Computed values

## W2IrRh (P4/mmm, no. 123)
PBEsol results
E_form: -0.24 eV atom⁻¹

## Ir4As4TeSe3 (R3, no. 146)
HSE06 results
E_form: -0.68 eV atom⁻¹